We ran rev-vdW-DF2 on the band of the symmetric C-H stretch of CH3 bonded to O (2 modes per cell) at the reacting site after the step O-Hf(OMe)3* → O-HfH(OMe)2* + H2C=O (earlier: Hf(OMe)4 monomer binds at O-H and loses OMe as MeOH) on α-cristobalite SiO₂(101) surface with 4.9 single silanol groups per nm² (computational cell 1.6 nm² in area) (remark: the product may have lower forms) and found that its mean length of the stretching bonds is 1.103 Å. When the band of the Si-N stretch of NH2 bonded to Hf and Si (the lower in wavenumber of 2 such; 2 modes per cell) at the reacting site before the step N-HfCl2(NH2)* + NH3 → N-HfCl(NH2)2* + HCl (earlier: HfCl4 binds at N-H and loses Cl as HCl, then NH3 replaces the grafted group's Cl with NH2, releasing HCl) on (0001) surface of β-Si₃N₄ bearing 6.0 NH₂ and 6.0 NH per square nanometer (computational cell 1.5 nm² in area) is calculated with r2SCAN+rVV10, the mean length of the stretching bonds is 1.770 Å and the Cartesian force constant between the bond's two atoms (along the bond) is 15.0 eV/Å². We ran r2SCAN+rVV10 on the band of the antisymmetric C-H stretch of CH3 bonded to Si (4 modes per cell) at the reacting site after the step SiMe3(NMe2) → SiMe3* + NMe2* on clean MgO(100) slab (computational cell 1.4 nm² in area) (remark: the product may have lower forms) and found that its mean length of the stretching bonds is 1.094 Å and its Cartesian force constant between the bond's two atoms (along the bond) is 30.0 eV/Å². When the band of the C-H stretch of CH3 bonded to N (the 3rd highest in wavenumber of 6 such; one mode per cell) at the reacting site after the step Hf(NMe2)4 → Hf(NMe2)3* + NMe2* on bare AlN(10-10) (0.9 nm² cell) is calculated with r2SCAN+rVV10 (remark: the product may have lower forms), the mean length of the stretching bonds is 1.092 Å and the Cartesian force constant between the bond's two atoms (along the bond) is 29.7 eV/Å². We ran rev-vdW-DF2 on the band of the Hf-N stretch of N bonded to two C and Hf (mixed with the rock of CH3 bonded to C; 3 modes per cell) at the reacting site after the step Si-H* + Hf(NEtMe)4 → Si-Hf(NEtMe)3* + HNEtMe on H-saturated Si(100)-2×1 (two H per dimer, one on each Si) (computational cell 1.2 nm² in area) (remark: the product may have lower forms) and found that its mean length of the stretching bonds is 2.017 Å. We ran GGA-PBEsol on the band of the Hf-Cl stretch of Cl bonded to Hf (mixed with the antisymmetric Hf-O stretch of OH bonded to two Hf; one mode per cell) at the reacting site after the step O-H* + HfCl4 → O-HfCl3* + HCl on amorphous HfO2 with 6.7 OH per nm² (1.2 nm² cell) (remark: one small patch, and a learned potential made the glass; the product may have lower forms) and found that its mean length of the stretching bonds is 2.345 Å. When the band of the antisymmetric C-H stretch of CH3 bonded to N (the lower in wavenumber of 2 such; 2 modes per cell) at the reacting site before the step O-H* + O-SiMe2(NMe2)* → (O)2SiMe2* + HNMe2 (earlier: SiMe2(NMe2)2 binds at O-H and loses NMe2 as HNMe2) on hydroxylated α-Al2O3(0001), with 15.3 bridging OH per nm² (1.4 nm² cell) is calculated with rev-vdW-DF2, the mean length of the stretching bonds is 1.109 Å. When the band of the O-H stretch of hydrogen-bonded OH bonded to Si (the highest in wavenumber of 3 such; 3 modes per cell) at the reacting site after the step O-H* + HfCl4 → O-HfCl3* + HCl on 4H-SiC(0001) surface with each topmost Si atom terminated by one OH group (computational cell 1.0 nm² in area) is calculated with rev-vdW-DF2 (remark: an idealized termination; the product may have lower forms), the mean length of the stretching bonds is 0.982 Å.